formula  space group  system  functional  remark  formation energy [eV/atom]
tetragonal ordered Ta₀.₅Nb₀.₅Ga₃  P4/mmm, #123  -  MS2  doubtful: it includes the strain energy of another functional's geometry  -0.35
orthorhombic NiRu₂Si₆  Immm, #71  -  r2SCAN  doubtful: it includes the strain energy of another functional's geometry  -0.37
CoAlNi  P3m1  -  revPBE  doubtful: it includes the strain energy of another functional's geometry  -0.11
orthorhombic Cr₂NdLiO₆  Pmc2₁, #26  -  PBE+U  -  -2.51
monoclinic TaLi₅S₅  C2/m, #12  -  MACE-MPA-0 (machine-learned potential)  -  -1.18
tetragonal Ti₂HfN₂O  I4mm, #107  -  LAK  doubtful: it includes the strain energy of another functional's geometry  -2.02
rhombohedral Al₃Ga₄P₇  R3m, #160  ordered, space group R3m, 29% unlike pairs  PET-OMAD-S (machine-learned potential)  -  -0.47
monoclinic ordered Sc₀.₅In₀.₅N  P2/m, #10  -  PBEsol  -  -0.94
W2HfSnSe8  C2/m  -  PBE  -  -0.54
cubic perovskite SnSrO₃  -  -  PBE  -  -2.15
orthorhombic VTi₂HfSi₄  Pmmm, #47  -  BLYP  doubtful: it includes the strain energy of another functional's geometry  -0.17
hexagonal Cd₃CoTb₁₀  P6₃/mmc, #194  -  PBE  -  -0.21
Ba3SeTe2  P3m1  P3m1 order with 31% unlike pairs  PET-OMat-S (machine-learned potential)  -  -1.82
briartite (FeCu₂GeS₄)  -  -  PBE+rVV10L  doubtful: it includes the strain energy of another functional's geometry  -0.37
TiCo6Sn3Si3  P3m1  -  AM05  doubtful: it includes the strain energy of another functional's geometry  -0.33
trigonal Al₃Ga₃N₅P  P3m1, #156  -  PET-MAD-S 1.6 (machine-learned potential)  -  -0.89